Crystal; Case; Method; Remark; Change in the mean binding-energy difference O 1s less In 3d (relative to crystalline In2O3) [eV]; Change in the mean binding-energy difference O 1s less Ga 2p (relative to crystalline β-Ga2O3) [eV]; Change in the mean binding-energy difference O 1s less Zn 2p (relative to crystalline ZnO) [eV]
amorphous InGaZnO4 quenched at 3 K/ps; undefected host, quenched structure no. 2; LAK ΔSCF on r²SCAN geometries; "such values missed their lab check; a learned potential made the glass"; 0.20; -0.27; -0.38